1. rhombohedral Ag2Cu5 (space group R-3m, #166): vdW-DF-C09 (remark: doubtful: it includes the strain energy of another functional's geometry) relative total energy (I4/mmm phase taken as zero) 49.97 meV atom⁻¹
2. tetragonal HfPd2Cu (space group P4/mmm, #123): DFT (LDA) (remark: doubtful: it includes the strain energy of another functional's geometry) relative total energy (I4/mmm phase taken as zero) 95.25 meV atom⁻¹
3. zinc-blende tin(II) telluride: DFT-HSE06 (remark: doubtful: it includes the strain energy of another functional's geometry) relative total energy (I4/mmm phase taken as zero) 241.2 meV atom⁻¹
4. calcium carbide-III: PET-MAD-S 1.6 (machine-learned potential) relative total energy (I4/mmm phase taken as zero) -14.60 meV atom⁻¹
5. cubic mercurous fluoride (space group Fm-3m, #225): SevenNet-l3i5 (machine-learned potential) (remark: doubtful: it includes the strain energy of another functional's geometry) relative total energy (I4/mmm phase taken as zero) 298.1 meV atom⁻¹
6. tetragonal Ta3Mo4 (space group I4mm, #107): DFT (LDA) (remark: doubtful: it includes the strain energy of another functional's geometry) relative total energy (I4/mmm phase taken as zero) 48.45 meV atom⁻¹